Simulation summary

[r2SCAN+rVV10] SiO2(0001) (α-quartz, 9.7 geminal SiOH/nm²), etch step (*O)SiF3 + MeOH(g) → *OH + SiF3(OCH3)(g) (MeOH breaking the last Si-O back bond; once the site has reacted with 1 HF), 1.44 nm² slab model: highest occupied level of the slab (before the step, relative to vacuum) = -8.18 eV, lowest unoccupied level of the slab (before the step, relative to vacuum) = -1.93 eV, change in the cell's outward dipole (at the transition state, from the surface before the step) = 0.02 e Å